First-principles data

Q: What does HSE06 on r²SCAN+rVV10 geometries give for Pca2_1 ZrO<sub>2</sub>:(Al,Ge) with 12.5% Al and 6.25% Ge on the cation sublattice and 3.12% charge-compensating V_O on the O sublattice (no applied stress, one quasirandom Zr<sub>26</sub>Al<sub>4</sub>Ge<sub>2</sub>O<sub>62</sub> supercell, single-domain homogeneous reversal by way of the T phase (P4_2/nmc)) (remark: not checked against measurements; the polar phase is strongly distorted; the tetragonal structure is distorted; the reversed state isn't stable)?
A: The barrier height to the tetragonal (t) phase is 18.7 meV per formula unit.

Task: estimate the RPBE//rev-vdW-DF2 result for the reaction Ti(CH2)Cl3* → TiCl3* + CH2* on Si-terminated C49-TiSi2(021) (axes a < c < b) (remark: this method puts whole depositions too far uphill; the surface itself rearranges).
Answer: reaction energy for separately adsorbed reactants and products -0.02 eV